## baddeleyite-type HfO2, oxygen-oxygen pair (O(i)–O(i)), charge -1, spin 1/2, about C1 symmetry, nucleus: Hf with 8 O at 2.05 to 2.33 Å, 2.16 Å from the atom with the most spin
HSE06 results
remark: this charge is never the stable one; the isotropic part lacks core polarization
hafnium-177 hyperfine interaction tensor eigenvalue closest to zero: -19.1 MHz
intermediate-magnitude principal value of the ¹⁷⁷Hf hyperfine tensor: -20.2 MHz
largest-magnitude principal value of the ¹⁷⁷Hf hyperfine tensor: -21.6 MHz